Task: estimate the harmonic transition-state theory on rev-vdW-DF2 result for the reaction Rh(EtCp)(chd)* → Rh(chd)* + (EtCp)* on Rh(111) precovered with 10.2 H per nm² (1.57 nm² cell, chd: 1,3-cyclohexadiene) (remark: this method missed its lab check on clean surfaces' barriers; any barrier to entering the layer is left out; DFT didn't follow the whole path; the saddle is mainly another motion than the bond's breaking; may be too fast, as any rise to the separated fragments isn't counted).
Answer: log10 of the reactive sticking coefficient at 300 °C, neglecting site blocking by the layer 0.0